crystal  system  theory  remark  minimax barrier for long-range diffusion starting at the lowest-energy site, charge state +1 [eV]
interstitial H in amorphous Sn-Zn oxide (Sn:Zn = 1:1)  155-atom sample no. 4  r²SCAN  a learned potential made the glass; the activation energy is too high, to judge by measurements on In-Ga-Zn oxides  1.22